Relaxed structures from a DFT study of these cases:
- tricarbonyl(trimethylenemethane)ruthenium adsorbed on hydroxylated wurtzite ZnO(0001), with 5.6 bridging OH per nm²
- the reaction Ru(tmm)(CO)3 → RuC7H6O3* (in which the surface's O-H bond parts; Ru(tmm)(CO)3 = tricarbonyl(trimethylenemethane)ruthenium) on hydroxylated wurtzite ZnO(0001), with 5.6 bridging OH per nm²
- the reaction O-H* + Ru(tmm)(CO)3 → O-Ru(CO)3(tmm·H)* (Ru(tmm)(CO)3 = tricarbonyl(trimethylenemethane)ruthenium) on hydroxylated wurtzite ZnO(0001), with 5.6 bridging OH per nm²
- the reaction Ru(tmm)(CO)3 → Ru(tmm)(CO)2* + CO (Ru(tmm)(CO)3 = tricarbonyl(trimethylenemethane)ruthenium) on hydroxylated wurtzite ZnO(0001), with 5.6 bridging OH per nm²

They can include metastable forms and reference structures, such as a clean host or a free molecule. Learned potentials proposed many of the starting structures, and made any amorphous part.

A slab (C7H18O57RuZn48), relaxed in r2SCAN+rVV10 with the first 54 atoms held:
131
Lattice="11.174 0 0 -5.587 9.677 0 0 0 32.5" pbc="T T F"
H 0.863 1.576 6
H 6.45 1.576 6
H 0.863 4.802 6
H 6.45 4.802 6
H 0.863 8.027 6
H 6.45 8.027 6
O 0.86 1.577 6.964
O 6.447 1.577 6.964
O 3.672 3.197 6.997
O 9.259 3.197 6.997
O 0.86 4.803 6.964
O 6.447 4.803 6.964
O -1.915 6.423 6.997
O 3.672 6.423 6.997
O 0.86 8.028 6.964
O 6.447 8.029 6.964
O -1.915 9.648 6.997
O 3.672 9.648 6.997
Zn 4.475 1.585 7.592
Zn 10.062 1.585 7.592
Zn 1.898 3.19 7.626
Zn 7.486 3.19 7.626
Zn -1.112 4.81 7.592
Zn 4.475 4.81 7.592
Zn -3.688 6.416 7.626
Zn 1.898 6.416 7.626
Zn -1.112 8.036 7.592
Zn 4.475 8.036 7.592
Zn -3.688 9.642 7.626
Zn 1.898 9.642 7.626
O 4.606 1.587 9.586
O 10.193 1.587 9.586
O 1.752 3.179 9.559
O 7.339 3.179 9.559
O -0.981 4.812 9.586
O 4.606 4.812 9.586
O 1.752 6.405 9.559
O 7.339 6.405 9.559
O -0.981 8.038 9.586
O 4.606 8.038 9.586
O -3.836 9.63 9.559
O 1.752 9.63 9.559
Zn 3.638 3.2 10.166
Zn 9.225 3.2 10.166
Zn -1.949 6.425 10.166
Zn 3.638 6.425 10.166
Zn -1.949 9.651 10.166
Zn 3.638 9.651 10.166
Zn 0.864 1.565 10.272
Zn 6.451 1.565 10.272
Zn 0.864 4.791 10.272
Zn 6.451 4.79 10.272
Zn 0.864 8.016 10.272
Zn 6.451 8.016 10.272
O 3.581 3.193 12.126
O 9.171 3.192 12.125
O -2.004 6.419 12.127
O 3.583 6.42 12.125
O -2.008 9.644 12.131
O 3.578 9.644 12.127
O 0.888 1.573 12.23
O 6.472 1.571 12.23
O 0.887 4.802 12.228
O 6.473 4.797 12.227
O 0.885 8.028 12.231
O 6.475 8.028 12.231
Zn 4.556 1.581 12.678
Zn 10.144 1.578 12.675
Zn -1.03 4.805 12.676
Zn 4.556 4.807 12.675
Zn -1.031 8.032 12.68
Zn 4.557 8.033 12.676
Zn 1.779 3.189 12.955
Zn 7.369 3.185 12.951
Zn 1.782 6.415 12.953
Zn 7.366 6.411 12.953
Zn -3.808 9.639 12.965
Zn 1.779 9.638 12.964
O 4.532 1.586 14.606
O 10.122 1.574 14.6
O -1.051 4.8 14.602
O 4.535 4.811 14.6
O -1.056 8.031 14.609
O 4.536 8.035 14.601
O 1.796 3.194 14.959
O 7.39 3.181 14.953
O 1.801 6.419 14.956
O 7.382 6.406 14.955
O -3.794 9.641 14.983
O 1.794 9.638 14.979
Zn 3.716 3.201 15.303
Zn 9.301 3.188 15.306
Zn -1.872 6.412 15.302
Zn 3.713 6.422 15.308
Zn -1.874 9.648 15.307
Zn 3.717 9.643 15.313
Zn 0.673 1.585 15.566
Zn 6.264 1.579 15.568
Zn 0.682 4.803 15.562
Zn 6.27 4.8 15.557
Zn 0.676 8.025 15.57
Zn 6.262 8.016 15.566
O -0.323 3.182 16.697
O 5.314 3.208 16.689
O -0.279 6.407 16.691
O 5.264 6.427 16.697
O 5.269 9.645 16.721
O -0.335 9.653 16.708
H -0.452 3.167 17.649
H 5.162 3.256 17.636
H -0.429 6.385 17.639
H 5.137 6.454 17.649
H 5.077 0.01 17.653
H 5.074 9.653 17.662
O -3.034 7.49 17.817
O 2.575 2.54 17.98
C -2.971 8.38 18.533
C 2.63 1.602 18.632
Ru 2.72 0.109 19.827
H -0.15 8.848 19.836
H 5.448 1.007 19.892
C 0.854 0.102 20.217
C 4.949 0.084 20.16
O 10.908 0.095 20.457
H -1.73 7.58 21.244
C 4.146 0.051 21.342
H 3.885 2.204 21.384
C -2.178 8.519 21.543
C 3.425 1.253 21.622
H 2.718 1.258 22.442
H -2.885 8.47 22.362

A slab (C7H18O57RuZn48), relaxed in r2SCAN+rVV10 with the first 54 atoms held:
131
Lattice="11.174 0 0 -5.587 9.677 0 0 0 32.5" pbc="T T F"
H 0.863 1.576 6
H 6.45 1.576 6
H 0.863 4.802 6
H 6.45 4.802 6
H 0.863 8.027 6
H 6.45 8.027 6
O 0.86 1.577 6.964
O 6.447 1.577 6.964
O 3.672 3.197 6.997
O 9.259 3.197 6.997
O 0.86 4.803 6.964
O 6.447 4.803 6.964
O -1.915 6.423 6.997
O 3.672 6.423 6.997
O 0.86 8.028 6.964
O 6.447 8.029 6.964
O -1.915 9.648 6.997
O 3.672 9.648 6.997
Zn 4.475 1.585 7.592
Zn 10.062 1.585 7.592
Zn 1.898 3.19 7.626
Zn 7.486 3.19 7.626
Zn -1.112 4.81 7.592
Zn 4.475 4.81 7.592
Zn -3.688 6.416 7.626
Zn 1.898 6.416 7.626
Zn -1.112 8.036 7.592
Zn 4.475 8.036 7.592
Zn -3.688 9.642 7.626
Zn 1.898 9.642 7.626
O 4.606 1.587 9.586
O 10.193 1.587 9.586
O 1.752 3.179 9.559
O 7.339 3.179 9.559
O -0.981 4.812 9.586
O 4.606 4.812 9.586
O 1.752 6.405 9.559
O 7.339 6.405 9.559
O -0.981 8.038 9.586
O 4.606 8.038 9.586
O -3.836 9.63 9.559
O 1.752 9.63 9.559
Zn 3.638 3.2 10.166
Zn 9.225 3.2 10.166
Zn -1.949 6.425 10.166
Zn 3.638 6.425 10.166
Zn -1.949 9.651 10.166
Zn 3.638 9.651 10.166
Zn 0.864 1.565 10.272
Zn 6.451 1.565 10.272
Zn 0.864 4.791 10.272
Zn 6.451 4.79 10.272
Zn 0.864 8.016 10.272
Zn 6.451 8.016 10.272
O 3.579 3.197 12.127
O 9.161 3.207 12.12
O -1.986 6.425 12.115
O 3.585 6.433 12.139
O -2.015 9.65 12.127
O 3.579 9.65 12.13
O 0.887 1.565 12.231
O 6.473 1.567 12.231
O 0.899 4.794 12.23
O 6.464 4.784 12.223
O 0.895 8.025 12.232
O 6.465 8.018 12.237
Zn 4.556 1.585 12.677
Zn 10.138 1.593 12.664
Zn -1.021 4.806 12.668
Zn 4.55 4.809 12.68
Zn -1.023 8.044 12.669
Zn 4.549 8.049 12.706
Zn 7.383 6.391 12.908
Zn 1.78 3.176 12.963
Zn 7.366 3.179 12.962
Zn 1.777 6.41 12.968
Zn -3.812 9.631 12.959
Zn 1.781 9.638 12.975
O 4.519 1.596 14.599
O 10.111 1.643 14.579
O -1.029 4.833 14.588
O 4.525 4.822 14.61
O -1.05 8.068 14.589
O 4.539 8.09 14.65
O 7.43 6.362 14.894
O 1.788 3.152 14.976
O 7.379 3.184 14.966
O 1.796 6.405 14.984
O -3.82 9.596 14.992
O 1.795 9.641 14.983
Zn 9.3 0.045 15.349
Zn 3.704 3.205 15.323
Zn 9.294 3.241 15.32
Zn -1.845 6.441 15.292
Zn 3.729 6.443 15.292
Zn -1.887 9.663 15.313
Zn 6.328 7.941 15.465
Zn 0.65 1.557 15.562
Zn 6.248 1.585 15.586
Zn 0.684 4.786 15.561
Zn 6.273 4.788 15.562
Zn 0.665 8.043 15.578
O 5.406 6.453 16.649
O 5.241 0.012 16.701
O 5.256 3.212 16.698
O -0.342 3.293 16.72
O -0.339 6.492 16.717
O 10.719 0.211 16.811
H 3.172 7.885 17.33
H 10.462 0.779 17.543
H 5.055 0.054 17.642
H 5.307 6.518 17.602
H -0.575 6.629 17.639
H 5.148 3.223 17.653
H -0.507 3.457 17.652
H 1.855 6.702 17.866
O 7.948 1.621 18.131
C 2.668 7.366 18.14
C 7.879 0.679 18.782
H 4.89 8.641 18.824
C 3.417 7.136 19.337
C 4.375 8.151 19.646
O -0.814 8.336 19.738
C 0.316 8.531 19.781
Ru 2.206 8.755 19.824
H 1.843 5.955 20.251
C 2.655 6.645 20.444
H 4.887 8.109 20.6
H 3.134 6.562 21.411
C 2.327 9.574 21.553
O 8.011 0.364 22.593

A slab (C7H18O57RuZn48), relaxed in r2SCAN+rVV10 with the first 54 atoms held:
131
Lattice="11.174 0 0 -5.587 9.677 0 0 0 32.5" pbc="T T F"
H 0.863 1.576 6
H 6.45 1.576 6
H 0.863 4.802 6
H 6.45 4.802 6
H 0.863 8.027 6
H 6.45 8.027 6
O 0.86 1.577 6.964
O 6.447 1.577 6.964
O 3.672 3.197 6.997
O 9.259 3.197 6.997
O 0.86 4.803 6.964
O 6.447 4.803 6.964
O -1.915 6.423 6.997
O 3.672 6.423 6.997
O 0.86 8.028 6.964
O 6.447 8.029 6.964
O -1.915 9.648 6.997
O 3.672 9.648 6.997
Zn 4.475 1.585 7.592
Zn 10.062 1.585 7.592
Zn 1.898 3.19 7.625
Zn 7.486 3.19 7.625
Zn -1.112 4.81 7.592
Zn 4.475 4.81 7.592
Zn -3.688 6.416 7.625
Zn 1.898 6.416 7.625
Zn -1.112 8.036 7.592
Zn 4.475 8.036 7.592
Zn -3.688 9.642 7.625
Zn 1.898 9.642 7.625
O 4.606 1.587 9.586
O 10.193 1.587 9.586
O 1.752 3.179 9.559
O 7.339 3.179 9.559
O -0.981 4.812 9.586
O 4.606 4.812 9.586
O 1.752 6.405 9.559
O 7.339 6.405 9.559
O -0.981 8.038 9.586
O 4.606 8.038 9.586
O -3.836 9.63 9.559
O 1.752 9.63 9.559
Zn 3.638 3.2 10.166
Zn 9.225 3.2 10.166
Zn -1.949 6.425 10.166
Zn 3.638 6.425 10.166
Zn -1.949 9.651 10.166
Zn 3.638 9.651 10.166
Zn 0.864 1.565 10.272
Zn 6.451 1.565 10.272
Zn 0.864 4.791 10.272
Zn 6.451 4.79 10.272
Zn 0.864 8.016 10.272
Zn 6.451 8.016 10.272
O 3.574 3.199 12.125
O 9.166 3.189 12.128
O -1.997 6.419 12.133
O 3.585 6.419 12.124
O -2.008 9.648 12.128
O 3.574 9.638 12.125
O 0.887 1.583 12.231
O 6.473 1.566 12.231
O 0.882 4.8 12.228
O 6.481 4.802 12.23
O 0.881 8.026 12.228
O 6.481 8.023 12.23
Zn 4.554 1.589 12.668
Zn 10.141 1.573 12.667
Zn -1.031 4.799 12.68
Zn 4.562 4.805 12.668
Zn -1.031 8.039 12.68
Zn 4.562 8.033 12.668
Zn 1.779 6.413 12.946
Zn 1.776 3.197 12.971
Zn 7.362 3.182 12.954
Zn 7.376 6.413 12.97
Zn -3.813 9.644 12.955
Zn 1.776 9.629 12.97
O 10.114 1.548 14.591
O 4.526 1.613 14.592
O -1.058 4.772 14.611
O 4.553 4.808 14.594
O 4.552 8.032 14.593
O -1.058 8.065 14.612
O 1.813 6.414 14.939
O 1.785 3.22 14.982
O 7.375 3.17 14.962
O 7.422 6.413 14.978
O 1.784 9.609 14.982
O -3.8 9.658 14.963
Zn 3.706 0.007 15.291
Zn 3.702 3.216 15.319
Zn 9.293 3.153 15.289
Zn -1.816 6.418 15.295
Zn 3.733 6.42 15.269
Zn 3.702 9.623 15.319
Zn 0.666 1.584 15.562
Zn 6.254 1.57 15.56
Zn 0.658 4.839 15.597
Zn 6.277 4.798 15.566
Zn 0.659 7.991 15.595
Zn 6.277 8.032 15.567
O 5.263 0.025 16.71
O -0.323 3.14 16.708
O 5.246 3.216 16.702
O -0.245 6.42 16.725
O 5.314 6.423 16.689
O 5.245 9.628 16.703
H 5.108 0.187 17.644
H -0.476 2.995 17.646
H 2.245 5.54 17.562
H 5.199 6.435 17.643
H 2.252 7.32 17.572
H 5.147 3.262 17.656
H 5.145 9.6 17.658
O 8.123 4.17 17.972
O -3.044 8.688 17.978
C -2.279 5.003 18.114
C -2.274 7.853 18.116
C 2.245 6.426 18.196
Ru -1.101 6.425 18.605
H 3.176 6.419 18.776
H 0.943 4.301 19.102
H 0.942 8.55 19.105
C 1.133 6.425 19.192
C 0.568 5.195 19.588
C 0.569 7.655 19.59
C -1.888 6.424 20.319
H 0.187 5.054 20.591
H 0.186 7.794 20.593
O -2.382 6.42 21.355

A slab (C6H18O56RuZn48), relaxed in r2SCAN+rVV10 with the first 54 atoms held:
129
Lattice="11.174 0 0 -5.587 9.677 0 0 0 32.5" pbc="T T F"
H 0.863 1.576 6
H 6.45 1.576 6
H 0.863 4.802 6
H 6.45 4.802 6
H 0.863 8.027 6
H 6.45 8.027 6
O 0.86 1.577 6.964
O 6.447 1.577 6.964
O 3.672 3.197 6.997
O 9.259 3.197 6.997
O 0.86 4.803 6.964
O 6.447 4.803 6.964
O -1.915 6.423 6.997
O 3.672 6.423 6.997
O 0.86 8.028 6.964
O 6.447 8.029 6.964
O -1.915 9.648 6.997
O 3.672 9.648 6.997
Zn 4.475 1.585 7.592
Zn 10.062 1.585 7.592
Zn 1.898 3.19 7.626
Zn 7.486 3.19 7.626
Zn -1.112 4.81 7.592
Zn 4.475 4.81 7.592
Zn -3.688 6.416 7.626
Zn 1.898 6.416 7.626
Zn -1.112 8.036 7.592
Zn 4.475 8.036 7.592
Zn -3.688 9.642 7.626
Zn 1.898 9.642 7.626
O 4.606 1.587 9.586
O 10.193 1.587 9.586
O 1.752 3.179 9.559
O 7.339 3.179 9.559
O -0.981 4.812 9.586
O 4.606 4.812 9.586
O 1.752 6.405 9.559
O 7.339 6.405 9.559
O -0.981 8.038 9.586
O 4.606 8.038 9.586
O -3.836 9.63 9.559
O 1.752 9.63 9.559
Zn 3.638 3.2 10.166
Zn 9.225 3.2 10.166
Zn -1.949 6.425 10.166
Zn 3.638 6.425 10.166
Zn -1.949 9.651 10.166
Zn 3.638 9.651 10.166
Zn 0.864 1.565 10.272
Zn 6.451 1.565 10.272
Zn 0.864 4.791 10.272
Zn 6.451 4.79 10.272
Zn 0.864 8.016 10.272
Zn 6.451 8.016 10.272
O 3.582 3.168 12.133
O 9.166 3.194 12.124
O 3.574 6.392 12.133
O -1.969 6.453 12.134
O -1.977 9.617 12.146
O 3.59 9.63 12.123
O 0.871 1.582 12.216
O 6.473 1.598 12.237
O 0.885 4.801 12.22
O 6.471 4.83 12.24
O 0.899 8.009 12.225
O 6.45 8.04 12.219
Zn 4.555 1.566 12.706
Zn 10.135 1.574 12.678
Zn -1.026 4.811 12.668
Zn 4.543 4.785 12.69
Zn 4.538 8.007 12.689
Zn -0.983 8.034 12.792
Zn 1.765 3.19 12.947
Zn 7.375 3.218 12.925
Zn 7.398 6.459 12.905
Zn 1.778 9.628 12.919
Zn -3.807 9.652 12.912
Zn 1.772 6.4 12.989
O 10.072 1.557 14.6
O 4.547 4.719 14.625
O -1.09 4.782 14.58
O 4.495 7.956 14.622
O 4.581 1.537 14.651
O -0.899 8.031 14.738
O 7.374 0.012 14.898
O 1.749 3.166 14.932
O -3.746 6.521 14.91
O -3.812 9.659 14.89
O 7.357 3.283 14.992
O 1.786 6.335 14.985
Zn 3.637 3.121 15.332
Zn 9.301 3.182 15.326
Zn 3.694 6.329 15.342
Zn -1.839 6.42 15.346
Zn -1.923 9.609 15.313
Zn 3.703 9.6 15.291
Zn 6.368 1.621 15.362
Zn 6.329 4.94 15.397
Zn 6.259 8.066 15.525
Zn 0.649 1.559 15.563
Zn 0.625 4.771 15.595
Zn 0.829 8.002 15.768
O -0.328 3.119 16.695
O 5.299 6.245 16.692
O 5.305 9.579 16.659
O -0.48 6.207 16.801
O 4.752 2.978 16.966
H 8.13 1.204 17.06
O -1.04 9.655 17.074
H 2.817 8.309 17.214
H 4.834 3.834 17.399
H -0.99 8.778 17.47
H -0.438 3.074 17.649
C 1.802 8.313 17.626
H 5.191 9.582 17.614
H -0.69 5.935 17.699
H 5.273 6.319 17.65
C 7.519 1.122 17.962
H 1.587 7.392 18.165
C 1.541 9.497 18.377
Ru 5.194 1.429 18.476
H 7.805 1.842 18.72
C 3.536 1.321 19.275
C 0.603 9.522 19.501
C 5.731 2.664 19.712
H 0.078 8.583 19.678
O 2.501 1.223 19.773
H 6.598 0.239 20.43
O 6.068 3.433 20.506

A slab (C6H18O56RuZn48), relaxed in r2SCAN+rVV10 with the first 54 atoms held:
129
Lattice="11.174 0 0 -5.587 9.677 0 0 0 32.5" pbc="T T F"
H 0.863 1.576 6
H 6.45 1.576 6
H 0.863 4.802 6
H 6.45 4.802 6
H 0.863 8.027 6
H 6.45 8.027 6
O 0.86 1.577 6.964
O 6.447 1.577 6.964
O 3.672 3.197 6.997
O 9.259 3.197 6.997
O 0.86 4.803 6.964
O 6.447 4.803 6.964
O -1.915 6.423 6.997
O 3.672 6.423 6.997
O 0.86 8.028 6.964
O 6.447 8.029 6.964
O -1.915 9.648 6.997
O 3.672 9.648 6.997
Zn 4.475 1.585 7.592
Zn 10.062 1.585 7.592
Zn 1.898 3.19 7.626
Zn 7.486 3.19 7.626
Zn -1.112 4.81 7.592
Zn 4.475 4.81 7.592
Zn -3.688 6.416 7.626
Zn 1.898 6.416 7.626
Zn -1.112 8.036 7.592
Zn 4.475 8.036 7.592
Zn -3.688 9.642 7.626
Zn 1.898 9.642 7.626
O 4.606 1.587 9.586
O 10.193 1.587 9.586
O 1.752 3.179 9.559
O 7.339 3.179 9.559
O -0.981 4.812 9.586
O 4.606 4.812 9.586
O 1.752 6.405 9.559
O 7.339 6.405 9.559
O -0.981 8.038 9.586
O 4.606 8.038 9.586
O -3.836 9.63 9.559
O 1.752 9.63 9.559
Zn 3.638 3.2 10.166
Zn 9.225 3.2 10.166
Zn -1.949 6.425 10.166
Zn 3.638 6.425 10.166
Zn -1.949 9.651 10.166
Zn 3.638 9.651 10.166
Zn 0.864 1.565 10.272
Zn 6.451 1.565 10.272
Zn 0.864 4.791 10.272
Zn 6.451 4.79 10.272
Zn 0.864 8.016 10.272
Zn 6.451 8.016 10.272
O 3.595 3.139 12.134
O 9.17 3.196 12.129
O 3.571 6.378 12.131
O 3.612 9.612 12.126
O 0.846 1.609 12.193
O 6.48 1.593 12.232
O 0.877 4.815 12.214
O 6.478 4.83 12.237
O -1.963 6.48 12.156
O 0.871 8 12.236
O 6.443 8.016 12.219
O -1.94 9.645 12.151
Zn 10.125 1.573 12.701
Zn -1.031 4.818 12.673
Zn 4.545 4.768 12.676
Zn 4.531 7.981 12.704
Zn 4.59 1.577 12.794
Zn -3.803 9.672 12.783
Zn 1.769 3.201 12.915
Zn 7.372 3.208 12.938
Zn 7.403 6.44 12.915
Zn -0.994 8.061 12.856
Zn 1.784 9.622 12.892
Zn 1.775 6.401 12.989
O 10.078 1.533 14.63
O 4.549 4.655 14.596
O -1.103 4.813 14.588
O 1.723 0.031 14.72
O 4.516 7.87 14.656
O 4.67 1.555 14.76
O -0.973 8.138 14.844
O 1.84 9.605 14.84
O 1.73 3.194 14.875
O 7.369 3.288 14.963
O 1.799 6.341 14.984
O -3.763 6.521 14.962
Zn 3.587 0.036 15.342
Zn 9.305 3.184 15.319
Zn 6.328 8.14 15.326
Zn 3.736 9.551 15.273
Zn 3.608 3.106 15.357
Zn 6.318 4.91 15.402
Zn 3.707 6.241 15.386
Zn -1.833 6.441 15.386
Zn 0.695 1.592 15.545
Zn 6.483 1.553 15.519
Zn 0.632 4.757 15.592
Zn 0.854 7.979 15.736
O -0.318 3.101 16.682
O 5.409 9.481 16.669
O -0.414 6.181 16.772
O 5.096 5.739 16.853
O 2.868 0.8 17.074
H 2.128 0.244 17.347
O 4.063 3.194 17.268
H 8.084 1.461 17.414
H 4.483 4.056 17.448
H 5.393 6.35 17.535
H 2.578 8.659 17.531
C 7.002 1.429 17.564
H -0.417 3.117 17.638
H 5.228 9.403 17.612
H -0.554 6.093 17.717
C 1.491 8.619 17.65
C 6.464 0.191 17.946
H 6.583 2.325 18.01
H 1.173 7.784 18.27
H -0.973 8.897 18.385
C 5.18 0.095 18.726
Ru 3.852 1.723 18.663
H -0.108 9.567 19.759
C 2.947 0.767 19.927
C 4.772 2.615 19.987
O 2.315 0.198 20.708
O 5.361 3.146 20.822

A slab (C7H18O57RuZn48), relaxed in r2SCAN+rVV10 with the first 54 atoms held:
131
Lattice="11.174 0 0 -5.587 9.677 0 0 0 32.5" pbc="T T F"
H 0.863 1.576 6
H 6.45 1.576 6
H 0.863 4.802 6
H 6.45 4.801 6
H 0.863 8.027 6
H 6.45 8.027 6
O 0.86 1.577 6.964
O 6.447 1.577 6.964
O 3.672 3.197 6.997
O 9.259 3.197 6.997
O 0.86 4.803 6.964
O 6.447 4.803 6.964
O -1.915 6.423 6.997
O 3.672 6.423 6.997
O 0.86 8.028 6.964
O 6.447 8.029 6.964
O -1.915 9.648 6.997
O 3.672 9.649 6.997
Zn 4.475 1.585 7.592
Zn 10.062 1.585 7.592
Zn 1.898 3.19 7.625
Zn 7.486 3.19 7.625
Zn -1.112 4.81 7.592
Zn 4.475 4.81 7.592
Zn -3.689 6.416 7.625
Zn 1.899 6.416 7.625
Zn -1.112 8.036 7.592
Zn 4.475 8.036 7.592
Zn -3.689 9.642 7.625
Zn 1.898 9.642 7.625
O 4.606 1.587 9.586
O 10.193 1.587 9.586
O 1.751 3.179 9.559
O 7.339 3.179 9.559
O -0.981 4.812 9.586
O 4.606 4.812 9.586
O 1.752 6.405 9.559
O 7.339 6.405 9.559
O -0.981 8.038 9.586
O 4.606 8.038 9.586
O -3.836 9.63 9.559
O 1.751 9.63 9.559
Zn 3.638 3.2 10.166
Zn 9.225 3.2 10.166
Zn -1.949 6.425 10.166
Zn 3.638 6.425 10.166
Zn -1.949 9.651 10.166
Zn 3.638 9.651 10.166
Zn 0.864 1.565 10.272
Zn 6.451 1.565 10.272
Zn 0.864 4.791 10.272
Zn 6.451 4.79 10.272
Zn 0.864 8.016 10.272
Zn 6.451 8.016 10.272
O 3.611 3.183 12.118
O 9.175 3.204 12.13
O -2.013 6.422 12.129
O 3.56 6.419 12.138
O -1.99 9.62 12.139
O 3.61 9.657 12.119
O 0.888 1.553 12.219
O 6.48 1.599 12.219
O 0.886 4.801 12.243
O 6.46 4.793 12.222
O 6.456 8.035 12.221
O 0.878 8.029 12.255
Zn 4.568 1.563 12.68
Zn 10.152 1.599 12.696
Zn -1.042 4.817 12.7
Zn 4.553 4.811 12.691
Zn -1.042 8.008 12.736
Zn 4.55 8.028 12.692
Zn 1.803 3.159 12.892
Zn 7.342 6.415 12.932
Zn 1.805 9.671 12.894
Zn 7.376 3.204 12.974
Zn 1.77 6.412 12.972
Zn -3.8 9.626 12.962
O 4.568 1.533 14.605
O 10.151 1.631 14.622
O 4.488 4.814 14.614
O -1.037 4.856 14.629
O 4.477 8.029 14.614
O -1.038 7.951 14.691
O 7.442 0.044 14.883
O 1.856 3.117 14.872
O 7.281 6.426 14.902
O 7.404 3.226 14.973
O -3.762 9.611 14.957
O 1.714 6.417 15.072
Zn 9.334 0.01 15.313
Zn 3.744 3.155 15.298
Zn -1.849 9.615 15.335
Zn -1.847 3.232 15.364
Zn 0.746 4.678 15.414
Zn -2.001 6.402 15.373
Zn 3.683 6.42 15.36
Zn 0.768 8.164 15.416
Zn 0.722 1.545 15.577
Zn 6.298 1.616 15.573
Zn 6.234 4.821 15.587
Zn 6.229 8.027 15.577
O -0.134 3.245 16.647
O 5.264 3.181 16.684
O 5.235 6.422 16.715
O -0.173 9.608 16.651
O 5.292 9.653 16.674
O -1.604 5.989 17.243
H -1.953 5.092 17.409
H 5.117 3.172 17.634
H -0.266 3.394 17.588
H -0.243 9.546 17.608
H 5.216 9.65 17.632
H 5.091 6.436 17.665
H 7.337 3.506 17.954
O -3.078 9.369 18.165
H 8.973 2.741 18.376
C 8.285 3.574 18.476
C -2.48 8.444 18.496
O 1.368 7.342 18.608
H 6.883 5.892 18.819
C 0.253 7.226 18.851
Ru -1.619 6.872 19.181
C 8.518 4.565 19.38
C 7.693 5.773 19.539
H -0.518 4.228 19.718
C -1.365 4.844 20.026
H 7.364 5.966 20.56
C -1.643 7.504 20.93
H -1.41 4.927 21.11
O -1.675 7.865 22.018

A slab (H12O54Zn48), relaxed in r2SCAN+rVV10 with the first 54 atoms held:
114
Lattice="11.174 0 0 -5.587 9.677 0 0 0 32.5" pbc="T T F"
H 0.863 1.576 6
H 6.45 1.576 6
H 0.863 4.802 6
H 6.45 4.802 6
H 0.863 8.027 6
H 6.45 8.027 6
O 0.86 1.577 6.964
O 6.447 1.577 6.964
O 3.672 3.197 6.997
O 9.259 3.197 6.997
O 0.86 4.803 6.964
O 6.447 4.803 6.964
O -1.915 6.423 6.997
O 3.672 6.423 6.997
O 0.86 8.028 6.964
O 6.447 8.029 6.964
O -1.915 9.648 6.997
O 3.672 9.648 6.997
Zn 4.475 1.585 7.592
Zn 10.062 1.585 7.592
Zn 1.898 3.19 7.626
Zn 7.486 3.19 7.626
Zn -1.112 4.81 7.592
Zn 4.475 4.81 7.592
Zn -3.688 6.416 7.626
Zn 1.898 6.416 7.626
Zn -1.112 8.036 7.592
Zn 4.475 8.036 7.592
Zn -3.688 9.642 7.626
Zn 1.898 9.642 7.626
O 4.606 1.587 9.586
O 10.193 1.587 9.586
O 1.752 3.179 9.559
O 7.339 3.179 9.559
O -0.981 4.812 9.586
O 4.606 4.812 9.586
O 1.752 6.405 9.559
O 7.339 6.405 9.559
O -0.981 8.038 9.586
O 4.606 8.038 9.586
O -3.836 9.63 9.559
O 1.752 9.63 9.559
Zn 3.638 3.2 10.166
Zn 9.225 3.2 10.166
Zn -1.949 6.425 10.166
Zn 3.638 6.425 10.166
Zn -1.949 9.651 10.166
Zn 3.638 9.651 10.166
Zn 0.864 1.565 10.272
Zn 6.451 1.565 10.272
Zn 0.864 4.791 10.272
Zn 6.451 4.79 10.272
Zn 0.864 8.016 10.272
Zn 6.451 8.016 10.272
O 9.169 3.143 12.129
O 3.594 3.228 12.144
O -1.946 6.402 12.129
O 3.606 6.435 12.118
O 3.592 9.62 12.109
O 6.423 1.641 12.201
O 0.888 4.806 12.221
O 6.454 4.795 12.233
O 0.855 8.032 12.207
O 6.508 8.026 12.24
O -1.998 9.618 12.166
O 0.888 1.573 12.259
Zn 10.133 1.542 12.724
Zn 4.529 1.589 12.701
Zn -1.03 4.756 12.68
Zn 4.58 8.028 12.697
Zn 7.333 0.007 12.804
Zn 4.552 4.843 12.768
Zn -1.022 8.011 12.787
Zn 1.79 3.209 12.932
Zn 1.799 6.439 12.901
Zn 7.417 6.379 12.892
Zn 7.375 3.197 12.977
Zn -3.801 9.642 12.984
O 4.424 1.6 14.632
O -1.029 4.614 14.594
O 4.651 8.069 14.62
O 7.258 0.134 14.729
O 10.102 1.378 14.654
O 4.489 4.94 14.707
O -0.991 7.955 14.744
O 7.517 6.324 14.871
O 1.78 6.477 14.862
O 7.392 3.208 14.97
O 1.782 3.252 14.969
O -3.82 9.639 15.089
Zn 3.711 3.271 15.33
Zn 3.521 9.522 15.272
Zn 9.303 3.04 15.401
Zn 0.742 4.905 15.399
Zn -1.764 6.266 15.368
Zn 6.427 7.879 15.377
Zn -1.84 9.603 15.363
Zn 6.211 1.64 15.53
Zn 0.696 1.656 15.478
Zn 3.688 6.592 15.518
Zn 0.878 8.178 15.539
Zn 6.285 4.822 15.579
O 5.271 3.223 16.697
O 5.544 6.513 16.711
O 2.779 8.197 16.678
O -0.248 9.662 16.707
O -0.529 2.565 16.845
O -0.45 5.748 16.848
H -0.265 3.305 17.402
H -0.123 6.403 17.471
H 2.909 8.358 17.617
H 5.258 0.046 17.662
H 5.167 3.202 17.652
H 5.566 6.579 17.669
